{"formula": "NH2NH adsorbed on the Ru(10-15) surface at an ethylbenzene precoverage of 1.8 nm⁻²", "case": "1.69 nm² cell, PhEt: ethylbenzene", "xc": "rev-vdW-DF2", "shortest N–Ru bond length between adsorbate and surface [Å]": 2.14, "adsorbate N–H bond length [Å]": 1.03, "N–N bond distance in the adsorbate [Å]": 1.45}